First-principles data

Formula  Symmetry  System  Functional  Distance between the slab's top and bottom atomic planes, not counting H [Å]  Minimum pair distance r_min (H atoms omitted) [Å]
Si-I  -  (001) surface, 6.8 Å film, hydrogen-capped  DFT (PBEsol)  5.375  2.338
hexagonal-diamond Ge  P63/mmc  (0001) surface, 9.9 Å film, hydrogen-capped  r2SCAN meta-GGA  7.334  2.438
SiGe  Amm2  (010) surface, 5.9 Å film, hydrogen-capped  DFT (PBE)  3.941  2.359
SnGe  P3m1  (11-20) surface, 4.3 Å film, hydrogen-capped  DFT (PBEsol)  2.375  2.440